DFT results

Al4 N3 P1 (space group Pm), neutral aluminum-site vacancy (V(Al)) (site 4 of 4), +1.5% biaxial epitaxial strain on (001) (ordered-phase indexing), 32-atom simulation cell / PBE / net spin magnetization integrated over the cell 1 μ_B / maximum local spin moment 0.269 μ_B
La1 Mn1 Si2 (space group Cmcm), (001) surface, film 8.0 angstroms in thickness / PBEsol / mean distance to the closest neighbouring atom 2.513 Å / geometric slab thickness excluding atomic radii 6.230 Å / shortest interatomic distance d_min 2.305 Å
AlGe10Si (space group P1), close pair / PBEsol / unit-cell parameter a 8.028 Å / cell length b 8.025 Å / lattice parameter c 10.62 Å / minimum Al–Al separation 2.534 Å
Li3AlGa2S3Se3 (space group Cm), (010) surface, 5.5 Å film / r²SCAN / surface formation energy 0.47 J m-2
TiVO3 (space group R3c) / revPBE (remark: doubtful: it includes the strain energy of another functional's geometry) / ΔEf -2.54 eV/atom
Ca2PtZn (space group Amm2), (010) surface, 4.2 Å film / BLYP / density of electronic states g(E) within roughly 0.2 eV on either side of the Fermi level 0.391 states/eV per atom
Cd2 Cs1 K1 N4 Y2 (space group I4̄2m) / PBEsol / cell volume per atom 23.1 Å3/atom
Ga6 S2 Se3 Te1 (space group Cm), 2D slab, 1L nanosheet / LDA / calculated lowest direct band-gap energy E_dir 1.969 eV
GaAl2Sb3 (space group P3m1), Zn substituting for Ga (site 1 of 2), 1 in 6 / r²SCAN / unit-cell parameter a 4.335 Å / lattice parameter c 21.57 Å / mean distance between the dopant and its 4 nearest neighbours 2.636 Å / relative change in mean atomic volume -0.259 %
Cd5 Hg3 S1 Se1 Te6 (space group P1) / AM05 (remark: doubtful: it includes the strain energy of another functional's geometry) / ΔEf -0.34 eV/atom
C1 Ta1, thin film exposing the (001) face, slab thickness of about 11 Å / BLYP / density of electronic states g(E) within roughly 0.2 eV on either side of the Fermi level 0.354 states/eV per atom
Hf1 Mo1 O6 Sr1 (space group F4̄3m), neutral interstitial lithium atom (Liᵢ), 36 atoms per supercell, pure elements as reference / PBE (remark: doubtful) / E_form -2.47 eV